Calculated properties

Within HSE06 + one-dimensional multiphonon theory, V(Zn) in wurtzite ZnO (total magnetic moment 1 μB for q = -1 and 0 μB for q = -2) (remark: the carrier changes its orbital on the way; from an extrapolated curve; near or past the s-wave limit, so it only shows fast capture; depends on where the coupling is taken; such values missed their lab check badly, and real capture can be far faster) is found to have a σp (direct multiphonon, 300 K, q = -2) of 6.1e-14 cm², a σp (direct multiphonon, 150 K, q = -2) of 6.4e-14 cm², a σp (direct multiphonon, 450 K, q = -2) of 7.4e-14 cm², a hole trapping coefficient at room temperature via direct multiphonon emission, trap charge state -2 prior to capture of 5.4e-07 cm³/s and an activation energy of the hole capture cross section near 300 K for charge state -2 of 0.01 eV.
Al on Si's site next to a vacancy of N in Si2N2O (space group Cmc21) (charge 0, atom: O with 1 Si at 1.61 Å and 1 Al at 1.67 Å, 1.7 Å from the defect) was studied in r²SCAN ΔSCF (remark: such values missed their lab check), where its O 1s core-level binding energy shift from the defect-free crystal equals -0.64 eV, its initial-state term of ΔEB(O 1s) (defective minus perfect crystal) equals -0.53 eV and its core-hole screening component of the oxygen 1s XPS chemical shift vs. the defect-free crystal equals -0.11 eV.
Within r²SCAN+rVV10, a pseudomorphic Re overlayer on Pd(111) (3 ML coverage) (remark: the slab's magnetism may be an artefact) is found to have a workfunction of 5.29 eV, a shortest distance between the first layer and substrate Pd atoms of 2.68 angstrom, a net Bader charge per atom of the first layer of 0.19 e, a magnitude of the Hirshfeld spin moment per top-layer atom of 0.00 μB and a top-layer εd relative to EF of -0.70 eV.
wurtzite AlN with an aluminum vacancy at a 180° domain wall on the (10-10) plane (zigzag inversion domain boundary (IDB*), charge state q = -3, one defect per 185 Å² of wall) was studied in PBEsol on r²SCAN+rVV10 geometries (remark: not checked against measurements; uncorrected for its images' field, which can attract the wall), where its defect–domain-wall binding energy (positive = attractive) equals 0.686 eV and its magnitude of the defect energy difference between the two domains equals 0.000 eV.
Within B2GP-PLYP-D3(BJ)//ωB97X-D3(BJ), the gas-phase dissociative electron attachment e⁻ + WOCl4(OMe2) → WOCl4⁻ + Me2O (remark: not checked against measurements) is found to have a thermodynamic threshold (T = 0 K) of -2.70 eV.
the Langmuir–Hinshelwood reaction between Si3H8* and Cl* giving SiH3SiH2SiH2* and HCl* on Si-terminated TiSi(210) (axis convention b < c < a) was studied in harmonic transition-state theory on r²SCAN+rVV10//rev-vdW-DF2 (remark: the same calculation in rev-vdW-DF2 missed its lab check on barriers; an adsorbate has partly split; a lower path, on which other bonds change too, may exist), where its log10(kf/s⁻¹) at 200 °C, per site at unit coverages equals -3.0, its log10(kf/s⁻¹) at 300 °C, per site at unit coverages equals -0.1, its log10(kf/s⁻¹) at 400 °C, per site at unit coverages equals 1.9 and its log10 of the reverse reaction rate per site in s⁻¹ at unit coverages and 300 °C equals 7.2.
A surface O atom (bonded to 2 Ga, and to Cl of the adsorbate; 0.3 Å below the adsorbate-free surface's top heavy atom) beside intact adsorbed Cl2 on bare a-InGaZnO4 (0.86 nm⁻² coverage) was studied in PBEsol ΔSCF on r²SCAN+rVV10 geometries (remark: its lab check passed, but had no case like this; one small patch, and a learned potential made the glass; partly dissociated, with a bond stretched by over 18%; at best metastable, as a reacted form is lower), where its EB(O 1s) (adsorbate-free surface E_vac = 0, calibrated to one experimental line) equals 537.23 eV and its O 1s chemical shift referenced to the substrate's own O 1s line equals 1.14 eV.
Within HSE06 on r²SCAN geometries, 4H-SiC (P63mc) doped with tellurium to 1.0×10²¹ cm⁻³ (2.08% of the silicon sites) (dopants: neutral and periodic, site: hexagonal, neighbors: 4 C, lattice: undoped r2SCAN, site symmetry: 3m, SOC: off) (remark: not checked against measurements; another form is close in energy, and other methods may prefer it; one dopant per cell can't show mixed charge states) is found to have a host-band free-carrier density normalised to the dopant density of 0.00.
An N atom (in C8H20N2Si; bonded to H, C and Si, and to Ru of the surface) of reacted SiH2(NHtBu)2 (split into C8H21N2Si (on Ru) and H (on Ru)) on adsorbate-free Ru(0001) (0.63 nm⁻² coverage) was studied in r²SCAN ΔSCF on r²SCAN+rVV10 geometries (remark: not checked against measurements; other products may be lower), where its core-level N 1s binding-energy shift (relative to N bonded to H, C and Si in gaseous SiH2(NHtBu)2, after adding the adsorbate-free surface's work function) equals -0.05 eV, its initial-state part of the N 1s shift (relative to N bonded to H, C and Si in gaseous SiH2(NHtBu)2, after adding the adsorbate-free surface's work function) equals 2.64 eV and its final-state (screening) part of the N 1s shift (relative to N bonded to H, C and Si in gaseous SiH2(NHtBu)2, after adding the adsorbate-free surface's work function) equals -2.69 eV.
Within r²SCAN + Landauer transport, Zn at the Σ11 (113)[1-10] STGB in fcc Cu (substitutional at Cu site, 4.72 solute atoms/nm²) (remark: this method missed its lab check on pure metals' clean boundaries; may not be converged) is found to have a solute-induced increase in specific grain boundary resistance of 0.0313 fΩ m², an area-specific resistance of 0.0963 fΩ m², an average electron reflection coefficient of 9.85 % and a Landauer conductance divided by cross-sectional area of 1.023 ×10¹⁵ S/m².
gaseous B(SMe)3 (name: tris(methanethiolato)borane) was studied in B2GP-PLYP-D3(BJ)//ωB97X-D3(BJ) (remark: not checked against measurements; the ion is at best metastable), where its EA (adiabatic) equals -0.36 eV and its VDE of the anion equals 0.78 eV.
Within PBEsol, wurtzite GaN alloyed with Sc at 20.8% of the cation sites (cell relaxed to zero stress, single Ga38Sc10N48 SQS, all units switched together via the layered hexagonal phase) (remark: the same calculation in r2SCAN+rVV10 missed its lab check; real films switch at far lower fields) is found to have an intrinsic coercive field from max. dE/dP along the path, forward switching of 27.0 MV/cm and a theoretical intrinsic coercivity from the steepest slope of the polarization-reversal path, backward of 27.1 MV/cm.
Within HSE06 + Boltzmann transport with a constant relaxation time, tetragonal Sc2Ni2In (space group P4/mbm) (r2SCAN-relaxed structure) (remark: the same calculation in r2SCAN missed its lab check on Hall coefficients for a constant mean free path; so anisotropic that a polycrystal's value can lie far from the mean) is found to have an ordinary Hall effect (OHE) coefficient in a weak a-axis magnetic field at 295 K (negative for electrons) of -0.324 ×10⁻¹⁰ m³/C, a low-field ordinary Hall coefficient RH at 295 K for B ∥ c of -33.4 ×10⁻¹⁰ m³/C and a low-field ordinary Hall constant at 295 K, averaged over field directions (positive if hole-like) of -11.3 ×10⁻¹⁰ m³/C.
Within transition-state theory on ωB97M-V//r²SCAN+rVV10, the reaction tBuCOOH → C5H10O2(CH3)* (in which the surface's Si-C bond parts, with what it took from the surface in brackets; tBuCOOH = pivalic acid) on SiOCH, modeled as methylated amorphous SiO2 with 2.8 Si-CH3 and 1.4 OH per nm² (at a gas pressure of 10 Pa, in a 1.45 nm² simulation cell) (remark: r2SCAN+rVV10 missed its lab check on sticking probabilities; one patch of a glass that a learned potential made; the slab may have a lower form; with estimated vibrations) is found to have a log10 of the site-normalized net reaction rate in s⁻¹ at 150 °C, with competing channels neglected of -31.3, a log10 of the site-normalized net reaction rate in s⁻¹ at 250 °C, with competing channels neglected of -25.6, a log10 of the site-normalized net reaction rate in s⁻¹ at 350 °C, with competing channels neglected of -21.7 and a log10 of the site-normalized net reaction rate in s⁻¹ at 450 °C, with competing channels neglected of -18.9.
Within HSE06 ΔSCF on r²SCAN geometries, an In atom (with a share of the trapped electrons; neighbours O at 2.05, 2.20, 2.30 and 2.50 Å; nearest metal In at 2.90 Å; 3.86 Å from the defect) at interstitial H (charge -1; as a hydroxyl; nearest metals In at 2.7 Å, In at 2.9 Å, In at 2.9 Å, In at 3.0 Å and In at 3.2 Å) in amorphous In2O3 (a-In2O3) (remark: not checked against measurements; a learned potential made the glass; the structure isn't a minimum in HSE06; it may ionize in a larger cell; metals trap two of the electrons, and in HSE06 such forms are almost never as stable as charge +1; includes a lasting rearrangement of the glass; without the cell's charged background, about 0.2 eV higher per unit of positive charge) is found to have a ΔBE(In 3d) relative to the In mean in the defect-free film of -0.45 eV.
the gas-phase dissociative electron attachment e⁻ + Al(CH2tBu)Cl2 → Al(CH2tBu)Cl⁻ + Cl was studied in PBE0-D3(BJ)//ωB97X-D3(BJ) (remark: not checked against measurements), where its thermodynamic threshold (T = 0 K) equals 3.51 eV.